Calculated properties

[PBEsol on HSE06 geometries] α-Al2O3 in R-3c, C on O's site next to C on O's site, charge +1, spin 1/2, about C1 symmetry, nucleus: Al with 5 O at 1.86 to 1.97 Å and 1 C at 2.04 Å, 2.78 Å from the atom with the most spin: net spin on the atom (in its Voronoi cell) = 0.048 electrons
[PBEsol on HSE06 geometries] HfO2 in Pca21, F on O's site next to Y on Hf's site, charge +1, spin 1/2, on the O site with 3 Hf at a mean 2.10 Å, about C1 symmetry, nucleus: F with 2 Hf at 2.18 to 2.23 Å, 1 Y at 2.20 Å and 1 O at 2.40 Å, part of the defect, 3.16 Å from the atom with the most spin (remark: the electron may be partly the host's own): net spin on the atom (in its Voronoi cell) = 0.000 electrons
[PBEsol on HSE06 geometries] 4H-silicon carbide in P6_3mc, boron–sulfur defect pair (B(Si)–S(C)), 4H polytype, charge 0, spin 1/2, on the hexagonal site of C and the hexagonal site of Si, about Cs symmetry, nucleus: Si with 4 C at 1.88 to 1.89 Å, 5.65 Å from the atom with the most spin (remark: the cell is far too small for this state; sensitive to the k-mesh): net spin on the atom (in its Voronoi cell) = 0.014 electrons
[PBEsol on HSE06 geometries] diamond cubic Si in Fd-3m, In on Si's site next to interstitial Cr, charge +1, spin 2, about Cs symmetry, nucleus: Si with 4 Si at 2.32 to 2.42 Å and 1 Cr at 2.52 Å, 2.52 Å from the atom with the most spin, mean of 2 alike: net spin on the atom (in its Voronoi cell) = 0.095 electrons
[DD-PBE0 on HSE06 geometries] diamond-cubic Ge in Fd-3m, Cu on Ge's site, at the measured lattice, charge -1, spin 1, about C3v symmetry, nucleus: Ge with 4 Ge at 2.45 to 2.46 Å, 6.15 Å from the atom with the most spin, mean of 6 alike (remark: the ground state is unsure; probably depends on the cell's size; sensitive to the k-mesh): net spin on the atom (in its Voronoi cell) = 0.031 electrons
[HSE] tetragonal HfSiO4 (hafnium silicate) in I4_1/amd, titanium-for-hafnium substitution (Ti(Hf)), charge -2, spin 1, about Cs symmetry, nucleus: Hf with 8 O at 2.06 to 2.36 Å, 3.51 Å from the atom with the most spin: net spin on the atom (in its Voronoi cell) = 0.004 electrons, net d spin on the atom (in its PAW sphere) = 0.004 electrons
[DD-PBE0 on HSE06 geometries] h-boron nitride, boron–silicon defect pair (B(N)–Si(B)), at the measured lattice, charge 0, spin 1/2, about Cs symmetry, nucleus: Si with 2 N at 1.66 Å and 1 B at 1.76 Å, part of the defect, 1.76 Å from the atom with the most spin: net spin on the atom (in its Voronoi cell) = 0.119 electrons
[DD-PBE0 on HSE06 geometries] GaN (gallium nitride), rhodium-for-gallium substitution (Rh(Ga)), charge 0, spin 1, about C3v symmetry, nucleus: Rh with 4 N at 1.99 to 2.07 Å, part of the defect and with the most spin: net spin on the atom (in its Voronoi cell) = 1.255 electrons
[HSE] cubic yttrium oxide, silicon–hydrogen defect pair (Si(Y)–H(i)), charge +1, spin 1/2, on the Y site with 6 O at a mean 2.28 Å, about C1 symmetry, nucleus: Y with 6 O at 2.22 to 2.34 Å, 3.57 Å from the atom with the most spin (remark: this charge is never the stable one): net spin on the atom (in its Voronoi cell) = 0.007 electrons, net s spin on the atom (in its PAW sphere) = 0.002 electrons, net p spin on the atom (in its PAW sphere) = 0.004 electrons, net d spin on the atom (in its PAW sphere) = 0.007 electrons, net f spin on the atom (in its PAW sphere) = 0.001 electrons
[r²SCAN on HSE06 geometries] monoclinic ZrO2 in P21/c, Mg on Zr's site next to a vacancy of O, charge +1, spin 1/2, on the O site with 3 Zr at a mean 2.09 Å, about C1 symmetry, nucleus: Zr with 7 O at 2.09 to 2.34 Å, 3.9 Å from the atom with the most spin (remark: this charge is never the stable one): net spin on the atom (in its Voronoi cell) = -0.002 electrons
[PBEsol on HSE06 geometries] InP (indium phosphide), carbon–cadmium defect pair (C(P)–Cd(In)), charge -1, spin 1/2, about C3v symmetry, nucleus: In with 4 P at 2.56 to 2.57 Å, 6.24 Å from the atom with the most spin, mean of 3 alike: net spin on the atom (in its Voronoi cell) = 0.004 electrons
[r²SCAN on HSE06 geometries] beta-Si3N4 in P63/m, vanadium (V, which isn't a vacancy) on Si's site, charge 0, spin 1/2, about Cs symmetry, nucleus: V with 4 N at 1.84 to 1.87 Å, part of the defect and with the most spin: net spin on the atom (in its Voronoi cell) = 0.963 electrons